We ran r2SCAN meta-GGA on In-doped 4H-SiC (P6₃mc, 1.0×10²¹ cm⁻³, 2.08% of Si sites substituted) (periodic array of neutral dopants, site beside 4 C (hexagonal), at the undoped r2SCAN lattice, site symmetry 3m, no spin-orbit coupling) (remark: not checked against measurements; another form is close in energy, and other methods may prefer it) and found that its ΔE of the lowest split CBM level (doped minus undoped) is 0.015 eV, its Bloch spectral weight of the lowest-lying level of the split CB edge is 27 %, its ΔE of the second-lowest split CBM level (doped minus undoped) is 0.065 eV, its fraction of conduction-band-edge spectral weight in the second lowest of the split levels is 55 %, its shift of the third-lowest component of the split CBM relative to the undoped CBM is 0.246 eV and its spectral weight of the third-lowest level into which the conduction band edge splits is 9 %.

When Al-doped 4H-SiC (P6₃mc, 1.56% of C sites substituted, 7.6×10²⁰ cm⁻³) (periodic array of neutral dopants, site beside 4 Si (hexagonal), at the undoped r2SCAN lattice, site symmetry 3m, no spin-orbit coupling) is calculated with TASK on r2SCAN geometries (remark: not checked against measurements; another form is close in energy, and other methods may prefer it), the doping-induced shift of the lowest level of the split conduction band edge (minority spin) is -0.103 eV, the spectral weight, lowest split CBM level (minority spin) is 30 %, the shift of the second-lowest minority-spin CBM-derived level upon doping is 0.033 eV and the spectral weight of the next-to-lowest minority-spin level formed by the splitting of the bottom of the conduction band is 66 %.

We ran HSE06 on r2SCAN geometries on 4H-SiC (P63mc) with Sb on 6.25% of the C sites (3.0×10²¹ cm⁻³) (periodic array of neutral dopants, site beside 4 Si (hexagonal), at the undoped r2SCAN lattice, site symmetry 3m, no spin-orbit coupling) (remark: not checked against measurements; another form is close in energy, and other methods may prefer it; the conduction band edge is ill-defined) and found that its dopant-induced energy shift of the lowest level arising from conduction-band-edge splitting in the majority-spin channel is -0.348 eV, its majority-spin spectral weight of the lowest CBM sublevel is 15 %, its shift ΔE of the second-lowest CBM-derived majority-spin level upon doping is 0.062 eV, its spectral weight of the second-lowest level into which the conduction band edge splits (majority spin) is 34 %, its shift on doping of the third-lowest level into which the conduction band edge splits (majority spin) is 0.254 eV and its spectral weight of the third-lowest level into which the conduction band edge splits (majority spin) is 28 %.

We ran TASK on r2SCAN geometries on N-doped 4H-SiC (P6₃mc, 1.0×10²¹ cm⁻³, 2.08% of C sites substituted) (periodic array of neutral dopants, site beside 4 Si (quasi-cubic), at the undoped r2SCAN lattice, site symmetry 3m, no spin-orbit coupling) (remark: not checked against measurements; another form is close in energy, and other methods may prefer it) and found that its ΔE of the lowest split CBM level (doped minus undoped) is -0.309 eV, its Bloch spectral weight of the lowest-lying level of the split CB edge is 30 %, its ΔE of the second-lowest split CBM level (doped minus undoped) is -0.018 eV and its fraction of conduction-band-edge spectral weight in the second lowest of the split levels is 66 %.

We ran LAK on r2SCAN geometries on the P63mc phase of ZnO incorporating 2.6×10²¹ Sb atoms per cm³ in place of 6.25% of its Zn atoms (periodic array of neutral dopants, at the undoped r2SCAN lattice, site symmetry 1, no spin-orbit coupling) (remark: not checked against measurements; another form is close in energy, and other methods may prefer it) and found that its ΔE of the lowest split CBM level (doped minus undoped) is -1.849 eV, its Bloch spectral weight of the lowest-lying level of the split CB edge is 14 %, its ΔE of the second-lowest split CBM level (doped minus undoped) is 0.675 eV and its fraction of conduction-band-edge spectral weight in the second lowest of the split levels is 67 %.

We ran HSE06 on r2SCAN+rVV10 geometries on 2H-WSe2 (P63/mmc) with Ta on 12.5% of the W sites (2.0×10²¹ cm⁻³) (bulk layered crystal, periodic array of neutral dopants, at the undoped r2SCAN+rVV10 lattice, no spin-orbit coupling) (remark: not checked against measurements) and found that its doping-induced shift of the lowest level of the split conduction band edge (minority spin) is 0.090 eV, its spectral weight, lowest split CBM level (minority spin) is 79 %, its shift of the second-lowest minority-spin CBM-derived level upon doping is 0.212 eV and its spectral weight of the next-to-lowest minority-spin level formed by the splitting of the bottom of the conduction band is 15 %.

We ran TASK on r2SCAN geometries on cubic SiC (3C, F-43m) with 3.12% of the carbon atoms replaced by tin (1.5×10²¹ cm⁻³) (periodic array of neutral dopants, at the undoped r2SCAN lattice, no spin-orbit coupling) (remark: not checked against measurements) and found that its ΔE of the lowest split CBM level (doped minus undoped) is -0.370 eV, its Bloch spectral weight of the lowest-lying level of the split CB edge is 31 %, its ΔE of the second-lowest split CBM level (doped minus undoped) is 0.127 eV and its fraction of conduction-band-edge spectral weight in the second lowest of the split levels is 65 %.

When c-Ge (Fd-3m) at a substitutional Pb doping level of 6.8×10²⁰ cm⁻³ (atomic fraction 1.56%) (periodic array of neutral dopants, at the undoped r2SCAN lattice, no spin-orbit coupling, conduction band edge taken at L) is calculated with LAK on r2SCAN geometries (remark: not checked against measurements), the ΔE of the lowest split CBM level (doped minus undoped) is -0.006 eV, the Bloch spectral weight of the lowest-lying level of the split CB edge is 89 %, the ΔE of the second-lowest split CBM level (doped minus undoped) is 0.074 eV and the fraction of conduction-band-edge spectral weight in the second lowest of the split levels is 9 %.

When β-Ga₂O₃ (space group C2/m) doped with 6.3×10²⁰ cm⁻³ Sb substituting for 1.67% of the Ga (periodic array of neutral dopants, site beside 6 O, at the undoped r2SCAN lattice, site symmetry m, no spin-orbit coupling) is calculated with TASK on r2SCAN geometries (remark: not checked against measurements; another form is close in energy, and other methods may prefer it; the conduction band edge is ill-defined), the ΔE of the lowest split CBM level (doped minus undoped) is -1.535 eV, the Bloch spectral weight of the lowest-lying level of the split CB edge is 17 %, the ΔE of the second-lowest split CBM level (doped minus undoped) is 0.207 eV and the fraction of conduction-band-edge spectral weight in the second lowest of the split levels is 82 %.

We ran LAK on r2SCAN geometries on InP (F-43m) with Ge on 6.25% of the In sites (1.2×10²¹ cm⁻³) (periodic array of neutral dopants, at the undoped r2SCAN+rVV10 lattice, no spin-orbit coupling) (remark: not checked against measurements; its carriers are neither clearly free nor bound; the conduction band edge is ill-defined) and found that its dopant-induced energy shift of the lowest level arising from conduction-band-edge splitting in the majority-spin channel is -0.443 eV, its majority-spin spectral weight of the lowest CBM sublevel is 71 %, its shift ΔE of the second-lowest CBM-derived majority-spin level upon doping is 0.630 eV and its spectral weight of the second-lowest level into which the conduction band edge splits (majority spin) is 27 %.

We ran r2SCAN meta-GGA on InAs (F-43m) with C on 6.25% of the In sites (1.1×10²¹ cm⁻³) (periodic array of neutral dopants, at the undoped r2SCAN+rVV10 lattice, no spin-orbit coupling) (remark: not checked against measurements; its carriers are neither clearly free nor bound; the conduction band edge is ill-defined) and found that its ΔE of the lowest split CBM level (doped minus undoped) is -0.638 eV, its Bloch spectral weight of the lowest-lying level of the split CB edge is 71 %, its ΔE of the second-lowest split CBM level (doped minus undoped) is 1.461 eV and its fraction of conduction-band-edge spectral weight in the second lowest of the split levels is 25 %.

When B-doped 4H-SiC (P6₃mc, 1.0×10²¹ cm⁻³, 2.08% of Si sites substituted) (periodic array of neutral dopants, site beside 4 C (hexagonal), at the undoped r2SCAN lattice, site symmetry 3m, no spin-orbit coupling) is calculated with r2SCAN meta-GGA (remark: not checked against measurements; another form is close in energy, and other methods may prefer it), the ΔE of the lowest split CBM level (doped minus undoped) is 0.073 eV, the Bloch spectral weight of the lowest-lying level of the split CB edge is 92 %, the ΔE of the second-lowest split CBM level (doped minus undoped) is 0.249 eV and the fraction of conduction-band-edge spectral weight in the second lowest of the split levels is 8 %.